Calculated properties

- the reaction Si3H8* → SiH3SiH2SiH2* + H* on Si-terminated Mo3Si(110) precovered with 3.7 N(CH3)2 per nm², 1.35 nm² cell: rev-vdW-DF2 (remark: this method missed its lab check on clean surfaces' barriers; the layer rearranges into a higher form than its reference, and a lower one may exist; an adsorbate has partly split; the search may have missed a lower arrangement of the layer) ETS − EIS, with the adsorbed reactant as initial state 0.27 eV